Computed values

| crystal | symmetry | system | method | remark | result |
|---|---|---|---|---|---|
| SnSiO₄ | No. 186 | - | LDA+U | - | volume 22.4 Å³/atom |
| Al₃Ga₂PAs₄ | No. 160 | - | GFN1-xTB (tight binding) | - | incompressibility 63 GPa |
| VTiSi | No. 216 | - | r²SCAN | doubtful | volume 18.2 Å³/atom |
| Sb₂Te₃ | - | two-dimensional (2D) nanosheet | PBE+D3(BJ) | - | ionisation energy 4.91 eV |
| Mo₂SSe₂Te | No. 156 | +0.8% biaxial strain in the (0001) plane | mBJ | - | calculated lowest direct band-gap energy E_dir 0.596 eV |
| In₆PtGe₂O₉ | No. 225 | +1.5% biaxial strain in the (001) plane | HSE06@PBE | - | calculated lowest direct band-gap energy E_dir 2.222 eV |
| In2AlAs2Sb | Imm2 | - | PET-OMAD-S (machine-learned potential) | - | formation enthalpy -0.18 eV/atom |
| Sr₄Fe₂In₂O₉ | No. 69 | - | PBE+U | - | highest spin magnetic moment among all atomic sites 3.670 Bohr magnetons |
| Mg₆ZnS₇ | No. 166 | - | GGA-PBEsol | - | electron band mass 0.40 m0 |
| K₂Fe₂Ge₂O₇ | No. 8 | - | PBE+U | - | formation enthalpy -1.95 eV/atom |
| MoS₂ | - | two-dimensional (2D) nanosheet, +2% biaxial strain in its plane | GGA-PBE | - | ionisation energy 5.79 eV |
| As | - | sheet, -1% biaxial strain in its plane | GGA-PBEsol | - | mean normal membrane stress (tension positive) -0.893 N/m |